Relaxed structures from a DFT study of the aqueous oxidation of the Si-H bond of SiH(SiH3)2-H (a cluster model of silicon) by H2O2; 4 further explicit waters

They can include metastable forms and fragments. Learned potentials proposed many of the starting structures.

The reactants' complex (18 H, 6 O and 3 Si atoms, singlet), relaxed in B3LYP-D4 in a continuum of water:
27
pbc="F F F"
Si -3.065 -0.33 -1.433
Si -1.575 1.328 -0.698
Si -1.7 1.609 1.63
H -0.189 0.974 -1.095
O 2.855 -0.441 -1.211
O 3.347 -1.278 -0.145
O -0.125 -2.024 0.776
O 2.335 1.915 0.201
O 1.683 -0.206 1.777
O 0.617 -1.756 -1.826
H -2.897 -0.596 -2.887
H -4.466 0.107 -1.195
H -2.839 -1.598 -0.691
H -1.921 2.619 -1.357
H -1.59 0.3 2.324
H -0.617 2.501 2.123
H -3.009 2.217 1.989
H 1.792 0.693 1.379
H 2.82 -0.967 0.637
H -1.039 -1.815 1.02
H 0.428 -1.333 1.209
H 2.498 1.197 -0.452
H 1.651 2.471 -0.199
H 1.917 -0.122 2.713
H 0.266 -1.901 -0.91
H 2.027 -0.926 -1.507
H 0.797 -2.643 -2.172

The products' complex (18 H, 6 O and 3 Si atoms, singlet), relaxed in B3LYP-D4 in a continuum of water:
27
pbc="F F F"
Si -2.142 2.55 0.412
Si 0.17 2.185 0.19
Si 0.709 1.78 -2.066
H -0.611 -0.317 1.784
O 0.6 0.915 1.18
O -1.14 -1.127 1.954
O 2.098 -1.082 0.263
O 0.619 -2.107 -1.728
O -1.834 -1.585 -0.656
O 1.055 -2.856 2.134
H -2.897 1.396 -0.147
H -2.531 3.775 -0.338
H -2.535 2.72 1.837
H 0.892 3.417 0.622
H -0.155 0.718 -2.644
H 2.13 1.369 -2.225
H 0.491 3.032 -2.84
H 1.235 0.229 0.83
H -0.448 -1.811 2.112
H 1.631 -1.439 -0.543
H 3.023 -0.949 0.009
H -0.294 -1.9 -1.398
H 0.69 -1.648 -2.578
H -1.634 -1.416 0.302
H -2.216 -0.755 -0.98
H 1.521 -2.822 2.983
H 1.572 -2.27 1.534

An intermediate (18 H, 6 O and 3 Si atoms, singlet), relaxed in B3LYP-D4 in a continuum of water:
27
pbc="F F F"
Si -0.567 -2.346 -2.258
Si 0.258 -2.303 -0.065
Si 2.535 -1.873 0.29
H -0.693 -2.179 1.08
O 0.54 0.595 -0.979
O -0.111 -0.21 0.045
O -0.303 3.546 1.461
O 0.405 1.103 2.305
O -1.058 2.641 -0.776
O -2.614 0.669 -0.263
H -1.011 -1.048 -2.831
H 0.466 -2.908 -3.176
H -1.735 -3.274 -2.332
H 0.432 -3.838 0.006
H 2.94 -0.442 0.147
H 3.379 -2.658 -0.654
H 2.932 -2.286 1.667
H 1.438 0.733 -0.623
H -0.32 1.968 -0.956
H -1.021 3.882 2.019
H -0.017 2.68 1.873
H 0.235 0.57 1.474
H 1.352 1 2.486
H -0.796 3.084 0.132
H -1.842 2.014 -0.57
H -3.077 0.685 0.589
H -1.748 0.196 -0.091
